Tl2ThBr4Cl2 [C2/m]; r²SCAN+rVV10; electron effective mass for density of states calculations: 0.52 m₀; 300 K effective density of conduction-band states N_C: 9.5e+18 cm⁻³; energy distance from the lowest conduction band to the next: 0.48 eV; hole eff. mass: 1.5 m₀; valence-band density-of-states effective mass: 3.3 m₀; valence band effective density of states N_v at 300 K: 1.5e+20 cm⁻³